| crystal | method | net magnetization [μB per atom] |
|---|---|---|
| rhombohedral ErOF | CAM-B3LYP | 1.00 |